an O vacancy with added N near the interface of amorphous HfO2 on amorphous InGaZn4O7, 1.8 Å into the amorphous InGaZn4O7 from interface 1 by r2SCAN (remark: one site in one model; the glass itself may hold the carrier; includes a wider rearrangement of the stack; the same calculation in HSE06 missed its lab check) => +4/+3 trap level above the valence band edge of amorphous InGaZn4O7 0.72 eV, +3/-1 trap level above the valence band edge of amorphous InGaZn4O7 1.25 eV
O-vacancy defect with NH added, near the a-Al2O3/a-InGaZn4O7 heterointerface, 0.1 Å into the amorphous Al2O3 from interface 1 by r2SCAN (remark: one site in one model; a metastable level in HSE06; the passivant doesn't stay bonded at the defect; the same calculation in HSE06 missed its lab check) => +1/0 trap level above the valence band edge of amorphous InGaZn4O7 0.21 eV